First-principles data

Task: estimate the r2SCAN, with independent particles result for Ta2HfC3 (Immm, no. 71).
Answer: 193 nm k value of the film 2.13, n_film(193 nm) 2.09 and thickness for OD 3 at 193 nm 49 nm

Q: What does HSE06 give for InSiS3 (P-31m, no. 162)?
A: The calculated E_g^dir is 2.93 eV and the calculated band-gap energy (incl. SOC) is 2.11 eV.

Q: What does r2SCAN+U give for the FeBi25O39(100) surface (P1, no. 1)?
A: The γ_surf is 0.53 J m-2.

Task: estimate the vdW-DF3-opt2 result for beryllium perrhenate (P-3m1, no. 164).
Answer: formation energy -1.85 eV/atom

Q: What does r²SCAN give for Al3V12C8 (P63/mcm, no. 193)?
A: The average volume per atom is 10.8 A^3/atom.

Task: estimate the r²SCAN result for SnICl (Pnma, no. 62).
Answer: maximum eigenvalue of the hole effective-mass tensor 3.30 m0, vertical energy spacing from the valence band edge to the next band below 0.10 eV, minimum energy spacing between the highest and second-highest valence bands near the band edge 0.00 eV and depth of the highest opposite-spin valence state below the valence band maximum 0.00 eV

Task: estimate the r2SCAN+D4 result for Li13I17 (Fmm2).
Answer: D_calc 4.14 g/cc

Q: What does r²SCAN give for L12 AgCu3 (Pm-3m, no. 221)?
A: The bulk modulus K is 143 GPa.

Task: estimate the G₀W₀@r2SCAN result for AlB2-type tantalum diboride (P6/mmm, no. 191).
Answer: hot-electron lifetime at 2 eV (G0W0) 9.4 fs, G0W0 electron inelastic mean free path at 2 eV 9.0 nm, G0W0 electron inelastic mean free path at 5 eV 2.1 nm, G0W0 hole lifetime at 2 eV 13.0 fs and hole IMFP at 2 eV (G0W0) 11.6 nm

Task: estimate the HSE06+D3 result for GaSbI (Pnna, no. 52).
Answer: formation energy -0.24 eV/atom

Task: estimate the r2SCAN+rVV10 result for K2NaAgAl4S8 (P212121).
Answer: average volume per atom 22.5 A^3/atom

Q: What does r2SCAN+rVV10 give for the (001) surface of (SF3)(BF4) (I-4) (remark: perhaps lowered by a distortion)?
A: The γ_surf is 0.11 J m-2.

Task: estimate the PBEsol result for Ge2Te3 (R-3m, no. 166).
Answer: modulus of rigidity 8 GPa and Young's modulus of elasticity 23 GPa

Q: What does r2SCAN+U with independent particles and r2SCAN+U's gap, at long wavelengths give for CaIrO3-type iron sesquioxide?
A: The static birefringence Δn (IPA) is 0.262 and the long-wavelength refractive index (IPA) is 2.75.
In experiments on Fe2O3 (hematite, R-3c), the size of the birefringence is 0.28 (at 589 nm, approximate) and the refractive index is 3.22 (at 589 nm).

Task: estimate the r2SCAN+rVV10 result for CdMg3Se4 (P-43m, no. 215).
Answer: D_calc 3.91 g/cc, energy relative to competing phases 19 meV per atom and cohesive energy 3.47 eV/atom

Q: What does AMSET without the carriers' screening of phonons (r2SCAN's bands fitted to HSE06's, with spin-orbit coupling) give for AuYTe2 (P-421m, no. 113) (temperature: 600, bands: hse06, carriers: holes, doping: 19)?
A: The AMSET-calculated hole mobility μ_h at 600 K is 70 cm² V⁻¹ s⁻¹, the hole mobility μ_h at 600 K along the second-highest-mobility axis (AMSET) is 77 cm² V⁻¹ s⁻¹, the ratio of POP to total scattering rate for holes in the pristine crystal at T = 600 K is 96 %, the hole POP scattering rate at 600 K (undoped crystal) is 75.6 per ps, the μ_h (p = 10¹⁹ cm⁻³, 600 K, AMSET) is 58 cm² V⁻¹ s⁻¹ and the AMSET-predicted p-type electrical conductivity at a carrier density of 10¹⁹ cm⁻³ and T = 600 K is 92 S/cm.